{"formula": "fluorite CaF₂", "case": "La on the Ca site adjacent to O on the F site, in its lowest form at each charge", "xc": "HSE06", "remark": "not checked against measurements", "V_rel (q = 0) [Å³]": 10.4, "biaxial strain coefficient of the formation energy, (001) plane, tensile strain positive, charge state q = 0 [meV/%]": -80, "formation energy change per unit tensile strain under [110] uniaxial stress, defect charge 0 [meV/%]": -21}
{"formula": "h-BN", "sg": "P6₃/mmc", "case": "antisite B on the N sublattice adjacent to Mg on the B site, at the measured lattice, charge +1, atom: N with 3 B at 1.47 to 1.48 Å and 1 Mg at 2.26 Å, 2.3 Å from the defect", "xc": "r²SCAN", "remark": "the vacancy's electrons may be shared out unevenly", "ground-state Bader charge of N [e]": -2.26, "Δq_Bader(N) relative to the pristine bulk [e]": -0.04}